DFT results

Crystal, Case, Theory, Remark, log10(k_rev/s⁻¹) with zero-point energy correction at 125 °C, log10(k_rev/s⁻¹) with zero-point energy correction at 400 °C
regular Si-Si bond site in the near-interface region of SiO2 on (001)-oriented Si0.75Ge0.25 pseudomorphically strained to Si, "1.6 Å into the Si0.75Ge0.25 from interface 1, total charge 0, reaction: Si-Si + NH3 → Si-NH2 + H-Si", r2SCAN + transition-state theory with a kT/h prefactor, one path at one site in one model; not checked against measurements, -8.0, 0.8
a Si dangling bond (backed by two Si and one Ge) near the interface of HfO2/SiO2 on Si0.75Ge0.25(001) strained to Si, "0.4 Å into the Si0.75Ge0.25 from interface 1, the upper (001) face of Si0.75Ge0.25 against SiO2, total charge +1, reaction: Si-H + H on an anion → bare Si + H2", HISS + transition-state theory with a kT/h prefactor, one path at one site in one model; the same calculation in HSE06 missed its lab check, 1.6, 6.4